WFePt$_2$ (space group I4/mmm, tetragonal), (100) slab, film 5.7 angstroms in thickness | vdW-DF-C09 | electron work function 4.87 eV
Mg$_4$La$_5$Al (space group P4/mmm, tetragonal), Mg$_\text{Al}^{0}$, 40-atom supercell, referenced to the pure elements | OFR2 (remark: doubtful: it includes the strain energy of another functional's geometry) | ΔE$_f$ 0.40 eV
MnSbSe2Br (space group Pnma), (010) surface, 7.9 Å film | r2SCAN+rVV10 (remark: not the ground state) | E$_{vac}$ − E$_{VBM}$ 5.58 eV
SrPtPoO$_6$ (space group P312, trigonal), (11-20) slab, film 10.8 angstroms in thickness | HISS | theoretical band-gap energy 1.73 eV